{"compound": "cubic BaWSe₃", "space_group": "Pm3̄m", "method": "r²SCAN", "density of states within about 0.2 eV of the Fermi level [states/eV per atom]": 0.525, "shear modulus (Hill average) [GPa]": 28.17, "Young's modulus (Hill average) [GPa]": 75.96, "elastic constant C11 [GPa]": 112.7, "elastic constant C12 [GPa]": 68.95, "elastic constant C44 [GPa]": 33.37}
{"compound": "hexagonal BaAg₂Ge₃", "space_group": "P6/mmm", "method": "PBEsol", "density of states within about 0.2 eV of the Fermi level [states/eV per atom]": 0.436}